Relaxed structures from a DFT study of the etch step (*O)SiF3 + HF(g) → *OH + SiF4(g) (HF breaking the last Si-O back bond; once the site has reacted with 3 HF) on bare α-quartz SiO2(0001), closed by siloxane bridges

They can include metastable forms, forms that only their symmetry keeps from distorting, and reference structures, such as a clean host or a free molecule. Many lattices were held, and may come from another functional. Learned potentials proposed many of the starting structures, and made any amorphous part.

A slab (4 F, 18 H, 77 O and 35 Si atoms), relaxed in r2SCAN+rVV10 with the first 56 atoms held:
134
Lattice="12.8783 0 0 -6.4392 11.153 0 0 0 27.5" pbc="T T F"
O 4.898 0.035 6
H 0.004 0.703 6.009
O 0.299 1.628 6
H 8.283 2.296 6.009
O 8.578 3.221 6
H 3.683 3.89 6.009
O 3.978 4.815 6
H -0.916 5.483 6.009
O -0.621 6.408 6
H 7.363 7.076 6.009
O 7.658 8.001 6
H 2.764 8.669 6.009
O 3.058 9.595 6
H -1.836 10.263 6.009
H 6.634 0.006 6.192
H 2.035 1.599 6.192
H 10.314 3.192 6.192
H 5.714 4.786 6.192
H 1.115 6.379 6.192
H -3.484 7.972 6.192
H 4.794 9.565 6.192
O 7.541 0.274 6.441
O 2.942 1.867 6.441
O -1.658 3.46 6.441
O 6.621 5.053 6.441
O 2.022 6.647 6.441
O -2.578 8.24 6.441
O 5.701 9.833 6.441
Si 4.106 0.968 7.098
Si -0.493 2.562 7.098
Si 7.786 4.155 7.098
Si 3.187 5.748 7.098
Si -1.413 7.341 7.098
Si 6.866 8.935 7.098
Si 2.267 10.528 7.098
O 9.677 0.513 7.697
O 5.077 2.107 7.697
O 0.478 3.7 7.697
O 8.757 5.293 7.697
O 4.157 6.887 7.697
O -0.442 8.48 7.697
O -5.042 10.073 7.697
O -0.869 1.538 8.291
O 7.41 3.131 8.291
O 2.81 4.724 8.291
O -1.789 6.317 8.291
O 6.49 7.911 8.291
O 1.891 9.504 8.291
O -2.709 11.097 8.291
Si 10.744 0.739 8.89
Si 6.144 2.333 8.89
Si 1.545 3.926 8.89
Si -3.054 5.519 8.89
Si 5.225 7.113 8.89
Si 0.625 8.706 8.89
Si -3.974 10.299 8.89
O 10.192 4.049 9.411
O 4.704 10.435 9.448
O 6.551 0.885 9.466
O 1.941 2.479 9.466
O 5.622 5.658 9.451
O 0.993 7.244 9.467
O -3.555 8.853 9.465
O 10.181 1.589 10.145
O 5.526 3.16 10.121
O 0.933 4.756 10.137
O -3.626 6.356 10.138
O 4.611 7.942 10.124
O -4.578 11.128 10.125
O 0.087 9.557 10.154
Si 1.85 1.469 10.717
Si 10.323 3.103 10.714
Si 5.539 4.658 10.706
Si 0.932 6.27 10.744
Si -3.624 7.855 10.725
Si 4.615 9.443 10.71
Si 0.057 11.061 10.744
H -0.456 3.872 10.951
O -1.2 3.521 11.461
O 0.514 1.574 11.623
O 6.819 4.975 11.642
O 7.73 0.332 11.712
O 3.083 1.81 11.699
O 4.237 4.768 11.668
O -0.37 6.286 11.702
O 2.191 6.617 11.689
O 7.941 7.955 11.673
O -2.374 8.194 11.696
O 3.307 9.574 11.663
O 5.873 9.757 11.673
O -1.258 11.139 11.695
O 9.19 3.287 11.851
Si 0.42 1.432 13.24
Si 7.863 0.384 13.333
Si 3.175 1.891 13.32
Si 4.19 4.608 13.294
Si 6.947 5.037 13.256
Si -0.404 6.093 13.339
Si 2.302 6.702 13.313
Si 7.897 7.774 13.293
Si -2.246 8.246 13.315
Si 3.272 9.421 13.289
Si 6.019 9.848 13.284
Si -1.317 10.993 13.322
Si 8.969 3.064 13.437
O -1.017 1.964 13.72
O 4.201 3.058 13.719
H -0.836 3.901 13.697
O 7.975 6.206 13.677
O 3.324 7.872 13.706
O -1.245 9.43 13.73
O -5.838 11.023 13.656
O 8.943 1.489 13.787
O 7.499 3.634 13.792
O 3.759 0.49 13.867
O 1.698 2.175 13.906
O -0.194 4.609 13.87
O 2.873 5.306 13.868
O 5.503 5.319 13.908
O -1.763 6.799 13.855
O 0.841 6.962 13.923
O 6.551 8.435 13.851
O 1.942 10.102 13.857
O 4.568 10.143 13.929
O 6.394 0.613 13.96
O -3.706 8.509 13.95
O 10.043 3.811 14.399
H 9.926 4.763 14.524
H 11.524 1.675 14.577
F 10.953 1.793 16.385
F 8.64 2.819 16.797
F -2.124 4.252 17.124
Si 10.134 2.827 17.242
F 10.221 2.366 18.731

A slab (4 F, 18 H, 77 O and 35 Si atoms), relaxed in r2SCAN+rVV10 with the first 56 atoms held:
134
Lattice="12.8783 0 0 -6.4392 11.153 0 0 0 27.5" pbc="T T F"
O 4.898 0.035 6
H 0.004 0.703 6.009
O 0.299 1.628 6
H 8.283 2.296 6.009
O 8.578 3.221 6
H 3.683 3.89 6.009
O 3.978 4.815 6
H -0.916 5.483 6.009
O -0.621 6.408 6
H 7.363 7.076 6.009
O 7.658 8.001 6
H 2.764 8.669 6.009
O 3.058 9.595 6
H -1.836 10.263 6.009
H 6.634 0.006 6.192
H 2.035 1.599 6.192
H 10.314 3.192 6.192
H 5.714 4.786 6.192
H 1.115 6.379 6.192
H -3.484 7.972 6.192
H 4.794 9.565 6.192
O 7.541 0.274 6.441
O 2.942 1.867 6.441
O -1.658 3.46 6.441
O 6.621 5.053 6.441
O 2.022 6.647 6.441
O -2.578 8.24 6.441
O 5.701 9.833 6.441
Si 4.106 0.968 7.098
Si -0.493 2.562 7.098
Si 7.786 4.155 7.098
Si 3.187 5.748 7.098
Si -1.413 7.341 7.098
Si 6.866 8.935 7.098
Si 2.267 10.528 7.098
O 9.677 0.513 7.697
O 5.077 2.107 7.697
O 0.478 3.7 7.697
O 8.757 5.293 7.697
O 4.157 6.887 7.697
O -0.442 8.48 7.697
O -5.042 10.073 7.697
O -0.869 1.538 8.291
O 7.41 3.131 8.291
O 2.81 4.724 8.291
O -1.789 6.317 8.291
O 6.49 7.911 8.291
O 1.891 9.504 8.291
O -2.709 11.097 8.291
Si 10.744 0.739 8.89
Si 6.144 2.333 8.89
Si 1.545 3.926 8.89
Si -3.054 5.519 8.89
Si 5.225 7.113 8.89
Si 0.625 8.706 8.89
Si -3.974 10.299 8.89
O 10.187 4.06 9.449
O -3.556 8.847 9.444
O 6.553 0.883 9.46
O 1.922 2.48 9.476
O 5.629 5.666 9.472
O 1.026 7.252 9.46
O 4.698 10.44 9.46
O 10.18 1.599 10.148
O 5.504 3.157 10.109
O 0.925 4.77 10.127
O -3.636 6.359 10.131
O 4.601 7.945 10.117
O 0.072 9.552 10.15
O -4.558 11.122 10.132
Si 1.852 1.461 10.725
Si 10.368 3.1 10.736
Si 5.546 4.646 10.714
Si 0.937 6.284 10.736
Si -3.641 7.859 10.71
Si 4.603 9.439 10.716
Si 0.045 11.058 10.737
H -0.39 3.881 10.85
O -1.094 3.489 11.391
O 0.517 1.512 11.629
O 6.845 4.896 11.642
O 7.718 0.319 11.707
O 3.075 1.835 11.705
O 4.254 4.767 11.687
O -0.386 6.351 11.666
O 2.185 6.586 11.705
O 7.924 7.971 11.652
O -2.389 8.205 11.677
O 3.292 9.557 11.666
O 5.855 9.751 11.685
O -1.274 11.151 11.681
O 9.353 3.318 11.973
H -0.762 3.943 13.129
Si 0.41 1.37 13.243
Si 7.843 0.353 13.329
Si 3.151 1.895 13.329
Si 4.216 4.594 13.314
Si 6.99 4.996 13.257
Si -0.416 6.11 13.294
Si 2.302 6.67 13.33
Si 7.882 7.757 13.272
Si -2.268 8.28 13.29
Si 3.252 9.4 13.293
Si 6.001 9.814 13.3
Si -1.336 11.009 13.309
Si 9.023 3.017 13.524
O 7.999 6.192 13.616
O -1.059 1.857 13.666
O 4.189 3.044 13.74
O -0.289 4.576 13.699
O 3.31 7.852 13.713
O -1.257 9.446 13.711
O -5.835 10.97 13.681
O 8.939 1.429 13.792
O 7.551 3.606 13.815
O -1.757 6.839 13.85
O 6.526 8.39 13.841
O 1.904 10.061 13.843
O 3.735 0.486 13.857
O 6.378 0.617 13.949
O 1.666 2.155 13.906
O 2.898 5.291 13.89
O 5.545 5.276 13.914
O 0.835 6.912 13.94
O -3.727 8.512 13.928
O 4.549 10.116 13.939
H 11.463 1.5 14.493
O 10.021 3.711 14.584
H -2.653 6.35 15.247
F -3.131 6.091 16.014
Si 10.446 3.51 16.121
F 10.889 1.986 16.257
F -1.18 4.346 16.524
F 9.263 3.677 17.125

A slab (4 F, 18 H, 77 O and 35 Si atoms), relaxed in r2SCAN+rVV10 with the first 56 atoms held:
134
Lattice="12.8783 0 0 -6.4392 11.153 0 0 0 27.5" pbc="T T F"
O 4.898 0.035 6
H 0.004 0.703 6.009
O 0.299 1.628 6
H 8.283 2.296 6.009
O 8.578 3.221 6
H 3.683 3.89 6.009
O 3.978 4.815 6
H -0.916 5.483 6.009
O -0.621 6.408 6
H 7.363 7.076 6.009
O 7.658 8.001 6
H 2.764 8.669 6.009
O 3.058 9.595 6
H -1.836 10.263 6.009
H 6.634 0.006 6.192
H 2.035 1.599 6.192
H 10.314 3.192 6.192
H 5.714 4.786 6.192
H 1.115 6.379 6.192
H -3.484 7.972 6.192
H 4.794 9.565 6.192
O 7.541 0.274 6.441
O 2.942 1.867 6.441
O -1.658 3.46 6.441
O 6.621 5.053 6.441
O 2.022 6.647 6.441
O -2.578 8.24 6.441
O 5.701 9.833 6.441
Si 4.106 0.968 7.098
Si -0.493 2.562 7.098
Si 7.786 4.155 7.098
Si 3.187 5.748 7.098
Si -1.413 7.341 7.098
Si 6.866 8.935 7.098
Si 2.267 10.528 7.098
O 9.677 0.513 7.697
O 5.077 2.107 7.697
O 0.478 3.7 7.697
O 8.757 5.293 7.697
O 4.157 6.887 7.697
O -0.442 8.48 7.697
O -5.042 10.073 7.697
O -0.869 1.538 8.291
O 7.41 3.131 8.291
O 2.81 4.724 8.291
O -1.789 6.317 8.291
O 6.49 7.911 8.291
O 1.891 9.504 8.291
O -2.709 11.097 8.291
Si 10.744 0.739 8.89
Si 6.144 2.333 8.89
Si 1.545 3.926 8.89
Si -3.054 5.519 8.89
Si 5.225 7.113 8.89
Si 0.625 8.706 8.89
Si -3.974 10.299 8.89
O -3.561 8.845 9.442
O 6.547 0.883 9.464
O 1.927 2.477 9.469
O 10.175 4.058 9.451
O 5.632 5.666 9.469
O 1.019 7.25 9.46
O 4.691 10.436 9.455
O 10.18 1.597 10.15
O 5.516 3.16 10.115
O 0.927 4.767 10.127
O -3.631 6.359 10.134
O 4.603 7.942 10.12
O -4.557 11.12 10.133
O 0.079 9.555 10.152
Si 1.853 1.462 10.718
Si 10.365 3.099 10.738
Si 5.547 4.652 10.713
Si 0.93 6.282 10.738
Si -3.639 7.86 10.71
Si 4.595 9.44 10.714
Si 0.044 11.06 10.743
H -0.398 3.894 10.84
O -1.096 3.493 11.383
O 0.514 1.513 11.615
O 6.845 4.922 11.646
O 7.909 7.95 11.641
O 7.713 0.336 11.713
O 3.075 1.835 11.7
O 4.255 4.77 11.685
O -0.392 6.336 11.665
O 2.18 6.588 11.704
O -2.406 8.223 11.687
O 3.281 9.552 11.661
O 5.844 9.764 11.682
O -1.276 11.141 11.686
O 9.352 3.309 11.982
H -0.743 3.933 13.133
Si 0.408 1.385 13.229
Si 7.832 0.361 13.337
Si 3.151 1.894 13.324
Si 4.201 4.595 13.311
Si 6.971 5.001 13.257
Si -0.44 6.107 13.302
Si 2.284 6.672 13.33
Si 7.865 7.788 13.258
Si -2.274 8.26 13.308
Si 3.235 9.399 13.29
Si 5.98 9.836 13.297
Si -1.346 10.997 13.315
Si 9.025 3.02 13.537
O -1.06 1.882 13.642
O 4.187 3.046 13.734
O -0.287 4.572 13.709
O 7.971 6.214 13.658
O 3.294 7.852 13.714
O -1.273 9.44 13.728
O -5.849 10.984 13.676
O 8.921 1.439 13.818
O 7.557 3.63 13.826
O -1.781 6.822 13.832
O 6.507 8.406 13.83
O 1.89 10.064 13.839
O 3.726 0.485 13.855
O 1.665 2.16 13.898
O 2.885 5.291 13.887
O 5.531 5.28 13.916
O 0.819 6.912 13.938
O -3.745 8.517 13.928
O 4.528 10.12 13.936
O 6.364 0.616 13.954
H 11.587 1.751 14.573
O 10.016 3.737 14.587
H 8.725 6.057 15.199
Si 10.517 3.722 16.112
F 8.996 5.921 16.087
F 11.415 2.413 16.259
F -1.439 4.92 16.482
F 9.363 3.507 17.143

A slab (4 F, 18 H, 77 O and 35 Si atoms), relaxed in r2SCAN+rVV10 with the first 56 atoms held:
134
Lattice="12.8783 0 0 -6.4392 11.153 0 0 0 27.5" pbc="T T F"
O 4.898 0.035 6
H 0.004 0.703 6.009
O 0.299 1.628 6
H 8.283 2.296 6.009
O 8.578 3.221 6
H 3.683 3.89 6.009
O 3.978 4.815 6
H -0.916 5.483 6.009
O -0.621 6.408 6
H 7.363 7.076 6.009
O 7.658 8.001 6
H 2.764 8.669 6.009
O 3.058 9.595 6
H -1.836 10.263 6.009
H 6.634 0.006 6.192
H 2.035 1.599 6.192
H 10.314 3.192 6.192
H 5.714 4.786 6.192
H 1.115 6.379 6.192
H -3.484 7.972 6.192
H 4.794 9.565 6.192
O 7.541 0.274 6.441
O 2.942 1.867 6.441
O -1.658 3.46 6.441
O 6.621 5.053 6.441
O 2.022 6.647 6.441
O -2.578 8.24 6.441
O 5.701 9.833 6.441
Si 4.106 0.968 7.098
Si -0.493 2.562 7.098
Si 7.786 4.155 7.098
Si 3.187 5.748 7.098
Si -1.413 7.341 7.098
Si 6.866 8.935 7.098
Si 2.267 10.528 7.098
O 9.677 0.513 7.697
O 5.077 2.107 7.697
O 0.478 3.7 7.697
O 8.757 5.293 7.697
O 4.157 6.887 7.697
O -0.442 8.48 7.697
O -5.042 10.073 7.697
O -0.869 1.538 8.291
O 7.41 3.131 8.291
O 2.81 4.724 8.291
O -1.789 6.317 8.291
O 6.49 7.911 8.291
O 1.891 9.504 8.291
O -2.709 11.097 8.291
Si 10.744 0.739 8.89
Si 6.144 2.333 8.89
Si 1.545 3.926 8.89
Si -3.054 5.519 8.89
Si 5.225 7.113 8.89
Si 0.625 8.706 8.89
Si -3.974 10.299 8.89
O 10.17 4.058 9.447
O 4.713 10.439 9.448
O 6.544 0.881 9.458
O 1.92 2.476 9.47
O 5.63 5.668 9.475
O 1.013 7.253 9.471
O -3.551 8.854 9.463
O 10.179 1.597 10.148
O 5.514 3.159 10.114
O 0.958 4.773 10.133
O -3.637 6.363 10.129
O 4.595 7.945 10.114
O 0.062 9.551 10.147
O -4.563 11.124 10.13
Si 1.837 1.463 10.722
Si 10.396 3.104 10.736
Si 5.555 4.65 10.718
Si 0.961 6.279 10.743
Si -3.63 7.855 10.719
Si 4.615 9.442 10.704
Si 0.03 11.056 10.734
H -0.366 3.881 10.839
O -1.068 3.475 11.363
O 0.502 1.514 11.623
O 6.851 4.914 11.647
O 5.151 0.001 11.679
O 7.705 0.309 11.702
O 3.058 1.842 11.708
O 4.263 4.769 11.694
O -0.346 6.296 11.701
O 2.217 6.615 11.693
O 7.943 7.962 11.675
O -2.37 8.18 11.688
O 3.307 9.588 11.653
O 5.874 9.73 11.671
O 9.384 3.325 11.984
Si 0.377 1.406 13.237
Si 7.838 0.351 13.321
Si 3.126 1.907 13.329
Si 4.219 4.6 13.319
Si 7.001 4.988 13.262
Si -0.359 6.122 13.325
Si 2.344 6.715 13.314
Si 7.898 7.75 13.293
Si -2.248 8.271 13.3
Si 3.276 9.431 13.278
Si 6.032 9.825 13.281
Si -1.349 11.021 13.309
Si 9.046 3.01 13.525
O -0.215 4.586 13.731
O 7.998 6.187 13.654
O 3.371 7.882 13.691
O -1.261 9.459 13.716
O -5.823 10.996 13.651
O 8.949 1.416 13.77
O 11.8 1.844 13.758
O 4.161 3.055 13.753
O 7.564 3.593 13.8
O 1.919 10.064 13.838
O 3.722 0.502 13.86
O 6.375 0.619 13.945
O 1.638 2.19 13.901
O 2.911 5.328 13.891
O 5.555 5.261 13.926
O -1.71 6.842 13.867
O 0.88 6.99 13.924
O 6.548 8.41 13.854
O 4.576 10.16 13.914
O -3.704 8.489 13.951
H 11.331 1.166 14.265
O 9.984 3.669 14.662
H -0.058 4.347 14.652
H -2.39 6.333 15.328
Si 10.508 3.299 16.127
F -2.639 6.024 16.18
F 10.635 1.728 16.261
F -0.914 3.863 16.346
F 9.558 3.724 17.289

A slab (4 F, 18 H, 77 O and 35 Si atoms), relaxed in r2SCAN+rVV10 with the first 56 atoms held:
134
Lattice="12.8783 0 0 -6.4392 11.153 0 0 0 27.5" pbc="T T F"
O 4.898 0.035 6
H 0.004 0.703 6.009
O 0.299 1.628 6
H 8.283 2.296 6.009
O 8.578 3.221 6
H 3.683 3.89 6.009
O 3.978 4.815 6
H -0.916 5.483 6.009
O -0.621 6.408 6
H 7.363 7.076 6.009
O 7.658 8.001 6
H 2.764 8.669 6.009
O 3.058 9.595 6
H -1.836 10.263 6.009
H 6.634 0.006 6.192
H 2.035 1.599 6.192
H 10.314 3.192 6.192
H 5.714 4.786 6.192
H 1.115 6.379 6.192
H -3.484 7.972 6.192
H 4.794 9.565 6.192
O 7.541 0.274 6.441
O 2.942 1.867 6.441
O -1.658 3.46 6.441
O 6.621 5.053 6.441
O 2.022 6.647 6.441
O -2.578 8.24 6.441
O 5.701 9.833 6.441
Si 4.106 0.968 7.098
Si -0.493 2.562 7.098
Si 7.786 4.155 7.098
Si 3.187 5.748 7.098
Si -1.413 7.341 7.098
Si 6.866 8.935 7.098
Si 2.267 10.528 7.098
O 9.677 0.513 7.697
O 5.077 2.107 7.697
O 0.478 3.7 7.697
O 8.757 5.293 7.697
O 4.157 6.887 7.697
O -0.442 8.48 7.697
O -5.042 10.073 7.697
O -0.869 1.538 8.291
O 7.41 3.131 8.291
O 2.81 4.724 8.291
O -1.789 6.317 8.291
O 6.49 7.911 8.291
O 1.891 9.504 8.291
O -2.709 11.097 8.291
Si 10.744 0.739 8.89
Si 6.144 2.333 8.89
Si 1.545 3.926 8.89
Si -3.054 5.519 8.89
Si 5.225 7.113 8.89
Si 0.625 8.706 8.89
Si -3.974 10.299 8.89
O 10.19 4.054 9.434
O 6.551 0.885 9.465
O 1.928 2.478 9.469
O 5.63 5.667 9.472
O 1.019 7.248 9.456
O -3.567 8.845 9.451
O 4.698 10.438 9.455
O 10.182 1.595 10.149
O 5.515 3.161 10.113
O 0.927 4.763 10.13
O -3.626 6.356 10.137
O 4.597 7.944 10.116
O -4.562 11.124 10.131
O 0.081 9.555 10.153
Si 1.85 1.464 10.72
Si 10.352 3.101 10.726
Si 5.546 4.651 10.717
Si 0.935 6.281 10.735
Si -3.638 7.858 10.72
Si 4.601 9.439 10.711
Si 0.047 11.061 10.744
H -0.416 3.885 10.879
O -1.129 3.503 11.415
O 0.51 1.53 11.619
O 7.719 0.331 11.714
O 3.071 1.834 11.705
O 4.249 4.766 11.684
O 6.836 4.922 11.654
O -0.385 6.334 11.665
O 2.186 6.598 11.696
O 7.921 7.944 11.661
O -2.396 8.224 11.688
O 3.292 9.565 11.662
O 5.857 9.748 11.677
O -1.271 11.152 11.688
O 9.296 3.304 11.931
Si 0.404 1.379 13.233
H -0.757 3.959 13.153
Si 7.84 0.365 13.336
Si 3.145 1.897 13.329
Si 4.199 4.599 13.311
Si 6.97 5.014 13.269
Si -0.429 6.124 13.301
Si 2.295 6.682 13.321
Si 7.882 7.759 13.284
Si -2.27 8.272 13.309
Si 3.251 9.407 13.289
Si 6.002 9.817 13.29
Si -1.34 11.008 13.318
Si 8.994 3.033 13.49
O -1.071 1.86 13.661
O 4.177 3.051 13.74
O -0.283 4.588 13.725
O 7.98 6.197 13.666
O 3.31 7.859 13.707
O -1.265 9.45 13.726
O -5.84 10.979 13.668
O 8.933 1.452 13.805
O 7.53 3.616 13.819
O -1.764 6.839 13.838
O 6.521 8.396 13.841
O 1.914 10.079 13.85
O 3.731 0.493 13.861
O 1.656 2.162 13.901
O 2.881 5.297 13.881
O 5.522 5.287 13.92
O 0.831 6.93 13.93
O -3.736 8.526 13.932
O 4.551 10.127 13.931
O 6.375 0.622 13.955
H 11.436 1.433 14.442
O 10.024 3.78 14.483
Si 10.488 3.897 16.002
F -1.623 5.243 16.275
F -1.446 2.702 16.38
F 9.257 3.863 16.966
H -1.533 6.564 17.62
F -1.609 7.078 18.386

A slab (3 F, 17 H, 77 O and 35 Si atoms), relaxed in r2SCAN+rVV10 with the first 56 atoms held:
132
Lattice="12.8783 0 0 -6.4392 11.153 0 0 0 27.5" pbc="T T F"
O 4.898 0.035 6
H 0.004 0.703 6.009
O 0.299 1.628 6
H 8.283 2.296 6.009
O 8.578 3.221 6
H 3.683 3.89 6.009
O 3.978 4.815 6
H -0.916 5.483 6.009
O -0.621 6.408 6
H 7.363 7.076 6.009
O 7.658 8.001 6
H 2.764 8.669 6.009
O 3.058 9.595 6
H -1.836 10.263 6.009
H 6.634 0.006 6.192
H 2.035 1.599 6.192
H 10.314 3.192 6.192
H 5.714 4.786 6.192
H 1.115 6.379 6.192
H -3.484 7.972 6.192
H 4.794 9.565 6.192
O 7.541 0.274 6.441
O 2.942 1.867 6.441
O -1.658 3.46 6.441
O 6.621 5.053 6.441
O 2.022 6.647 6.441
O -2.578 8.24 6.441
O 5.701 9.833 6.441
Si 4.106 0.968 7.098
Si -0.493 2.562 7.098
Si 7.786 4.155 7.098
Si 3.187 5.748 7.098
Si -1.413 7.341 7.098
Si 6.866 8.935 7.098
Si 2.267 10.528 7.098
O 9.677 0.513 7.697
O 5.077 2.107 7.697
O 0.478 3.7 7.697
O 8.757 5.293 7.697
O 4.157 6.887 7.697
O -0.442 8.48 7.697
O -5.042 10.073 7.697
O -0.869 1.538 8.291
O 7.41 3.131 8.291
O 2.81 4.724 8.291
O -1.789 6.317 8.291
O 6.49 7.911 8.291
O 1.891 9.504 8.291
O -2.709 11.097 8.291
Si 10.744 0.739 8.89
Si 6.144 2.333 8.89
Si 1.545 3.926 8.89
Si -3.054 5.519 8.89
Si 5.225 7.113 8.89
Si 0.625 8.706 8.89
Si -3.974 10.299 8.89
O 10.192 4.054 9.429
O 6.552 0.884 9.464
O 1.927 2.479 9.472
O 5.627 5.664 9.465
O 1.016 7.248 9.46
O -3.566 8.846 9.451
O 4.698 10.438 9.456
O 10.181 1.595 10.148
O 5.518 3.16 10.116
O 0.927 4.763 10.131
O -3.625 6.356 10.138
O 4.604 7.943 10.119
O -4.566 11.125 10.13
O 0.079 9.555 10.152
Si 1.849 1.464 10.722
Si 10.35 3.101 10.723
Si 5.545 4.653 10.714
Si 0.934 6.279 10.737
Si -3.636 7.858 10.719
Si 4.606 9.44 10.714
Si 0.049 11.06 10.742
H -0.42 3.885 10.884
O -1.135 3.503 11.418
O 0.512 1.532 11.628
O 6.833 4.934 11.65
O 7.723 0.326 11.711
O 3.074 1.827 11.703
O 4.248 4.768 11.68
O -0.383 6.324 11.671
O 2.185 6.598 11.698
O 7.924 7.948 11.662
O -2.393 8.225 11.685
O 3.296 9.56 11.665
O 5.861 9.754 11.68
O -1.268 11.15 11.687
O 9.283 3.304 11.919
Si 0.421 1.387 13.242
H -0.752 3.938 13.208
Si 7.847 0.362 13.333
Si 3.162 1.894 13.325
Si 4.201 4.6 13.307
Si 6.967 5.021 13.265
Si -0.429 6.117 13.308
Si 2.293 6.679 13.324
Si 7.887 7.764 13.285
Si -2.265 8.268 13.306
Si 3.257 9.403 13.292
Si 6.004 9.825 13.294
Si -1.332 11.002 13.316
Si 8.985 3.035 13.478
O -1.036 1.897 13.691
O 4.194 3.051 13.732
O -0.271 4.588 13.749
O 7.979 6.201 13.666
O 3.308 7.855 13.712
O -1.258 9.444 13.724
O -5.835 10.984 13.671
O 8.93 1.457 13.798
O 7.52 3.618 13.809
O -1.766 6.833 13.833
O 6.529 8.405 13.845
O 1.918 10.076 13.85
O 3.743 0.49 13.863
O 1.68 2.159 13.91
O 2.88 5.292 13.88
O 5.52 5.296 13.919
O 0.831 6.927 13.936
O -3.729 8.525 13.935
O 4.553 10.119 13.936
O 6.381 0.616 13.955
O 10.013 3.795 14.465
H 11.605 1.743 14.614
Si 10.43 3.952 15.997
F -1.723 5.298 16.298
F -1.487 2.758 16.377
F 9.173 3.853 16.927
